compound  symmetry  case  theory  remark  result
Si-wadeite (K₂Si₄O₉)  -  temperature: 600 K  DFT-r2SCAN  -  cubic forces at classical thermal displacements percent of harmonic 19; four phonon percent of heat carrying phonons scattering 21; tunnelling percent of conductivity 35
LaTeF  P6̄m2  -  DFT-r2SCAN  signs depend on the cell's orientation  ions' part of the Pockels coefficient (r22) -2.88 pm/V
BiCuP₂Se₆  R3̄  -  r2SCAN and r2SCAN+rVV10  -  electronic permittivity 9.28; ionic permittivity 5.75; refractive index 3.05; birefringence 0.799; reflectance below the gap 0.256; electronic polarisability 44.2 Å³ per formula unit
Ti₇TaC₈  Fm3̄m  -  DFT-r2SCAN  without LO-TO splitting  top optical phonon 792 cm⁻¹
rock-salt YAs  Fm-3m  holes  r2SCAN with spin–orbit coupling  The undoped crystal's own electrons and holes change the coefficient by 10 μV/K or more up to 10²⁰ per cm³ at 300 K, up to 10²⁰ at 600 K and up to 10²¹ at 900 K, and the second set's often at heavier doping and lower temperature too. Those values, of which some even have their sign reversed, hang on the overlap, and on giving electrons and holes the same relaxation time. r2SCAN can close a real gap. HSE06 gives these bands no gap  Seebeck coefficient at 900 K (doping 1e+18 per cm³) -23 μV/K; Seebeck coefficient at 900 K (doping 1e+19 per cm³) -22 μV/K; Seebeck coefficient at 900 K (doping 1e+20 per cm³) -17 μV/K; Seebeck coefficient at 900 K (doping 1e+21 per cm³) 41 μV/K
BaCoRuO6  P312  -  r2SCAN+U  -  vibrational free energy (50 K) 69 meV/atom; vibrational free energy (100 K) 67 meV/atom; vibrational free energy (200 K) 57 meV/atom; vibrational free energy (298 K) 40 meV/atom; vibrational free energy (600 K) -47 meV/atom; vibrational free energy (1000 K) -218 meV/atom
Ni2Ge3O8  C2/m  -  r2SCAN+U  -  rms displacement along one axis at 0 K (Ni) 0.039 Å; rms displacement along one axis at 0 K (Ge) 0.033 Å; rms displacement along one axis at 0 K (O) 0.050 Å
Tl2PbZrS4  C2/c  -  r2SCAN+rVV10  -  rms displacement at 298 K (Tl, a) 0.156 Å; rms displacement at 298 K (Tl, b) 0.151 Å; rms displacement at 298 K (Tl, c) 0.151 Å; rms displacement at 298 K (Pb, a) 0.136 Å; rms displacement at 298 K (Pb, b) 0.117 Å; rms displacement at 298 K (Pb, c) 0.119 Å
Ba3Sc2O6  I4/mmm  holes  HSE06 with spin–orbit coupling  -  Seebeck coefficient at 900 K (doping 1e+18 per cm³) 750 μV/K; Seebeck coefficient at 900 K (doping 1e+19 per cm³) 552 μV/K; Seebeck coefficient at 900 K (doping 1e+20 per cm³) 356 μV/K; Seebeck coefficient at 900 K (doping 1e+21 per cm³) 175 μV/K
Ca4Sb2Te  I-42d  -  r2SCAN with spin–orbit coupling  -  undoped conductivity over relaxation time (900 K) 0.0021 ×10¹⁸ per Ω m s
ilmenite KSbO₃  -  -  DFT-r2SCAN  -  rms displacement along one axis at 298 K (K) 0.113 Å; rms displacement along one axis at 298 K (Sb) 0.072 Å; rms displacement along one axis at 298 K (O) 0.094 Å
Ti3Ni4Zn  R-3m  -  DFT-r2SCAN  -  resistivity at 300 K (a) 95 μΩ cm; resistivity at 300 K (c) 120 μΩ cm
Er₂O₂Se  P3̄m1  temperature: 300 K  DFT-r2SCAN  -  lattice thermal conductivity 15 W/(m K); isotopically pure lattice thermal conductivity 16 W/(m K); lattice thermal conductivity in 100 nm grains 9.7 W/(m K); lattice thermal diffusivity 7.2 mm²/s; isochoric heat capacity 2.14 MJ/(m³ K); heat capacity weighted anharmonic linewidth percent of frequency 0.98
WN₂  Fd3̄m  -  HSE06 with spin–orbit coupling  -  undoped carriers of each sign (900 K) 2.6e+16 per cm³
ullmannite-type IrSbSe  -  -  HSE06 with spin–orbit coupling  -  undoped Seebeck coefficient (900 K) 457 μV/K
BiGeTe3  P-31m  at 600 K  r2SCAN+rVV10  -  frequency below which heat is carried (50%) 22 cm-1; frequency below which heat is carried (90%) 55 cm-1